Calculations on Ag1 Se2 Y1 (P4̄2₁m) (at 300 K) with DFT-r2SCAN yield a phonon frequency below which 50% of the heat is carried of 29 cm⁻¹ and a phonon frequency below which 90% of the heat is carried of 123 cm⁻¹.

With DFT-r2SCAN, we obtain for TiNbCu4 (Immm) an a-axis plasma energy of 3.5 eV, a Drude plasma frequency along b of 6.0 eV and a ħω_p,c of 3.4 eV.

With r2SCAN+U, we obtain for Mg1 Mn1 O6 Te1 (P312) a cell volume per atom of 11 Å^3/atom.

With DFT-r2SCAN, we obtain for 4H-SnSe2 (P63mc) a refractive index n_⊥ for polarisation normal to c of 3.151 and an index of refraction for c-polarized light of 2.756. Experimentally, SnSe2 (P-3m1) has a refractive index of 3.26 (in the basal plane) and a refractive index of 2.88 (along c).

With DFT-r2SCAN, we obtain for Ga1 La3 O6 (Cmc2₁) a powder SHG coefficient of 1.34 pm/V, a max. d_SHG (all polarizations parallel) of 2.16 pm/V and a Miller coefficient of 0.049 pm/V.

With DFT-HSE06, we obtain for p-type transport in Bi2 Br1 O4 Tm1 (P4/mmm) a S (300 K, doping 1e+18 cm⁻³) of 556 μV/K, a S (300 K, doping 1e+19 cm⁻³) of 359 μV/K, a S (300 K, doping 1e+20 cm⁻³) of 175 μV/K and a S (300 K, doping 1e+21 cm⁻³) of 66 μV/K.

Calculations on B1 Be2 F2 O3 Tl1 (R32) with DFT-r2SCAN yield a root mean square atomic displacement (O, ∥ c, 298 K) of 0.172 Å, a 298 K rms displacement ⟨u_⊥c²⟩^(1/2) of oxygen atoms of 0.064 Å, a root mean square atomic displacement (F, ∥ c, 298 K) of 0.132 Å and a 298 K rms displacement ⟨u_⊥c²⟩^(1/2) of fluorine atoms of 0.169 Å.

Calculations on Al1 Bi1 Cl6 (P2₁/c) with r2SCAN+rVV10 yield an rms displacement u_rms of Cl along [100] at T = 298 K of 0.189 Å, an rms displacement of Cl along the b axis at 298 K of 0.164 Å and a root mean square atomic displacement (Cl, ∥ c, 298 K) of 0.205 Å.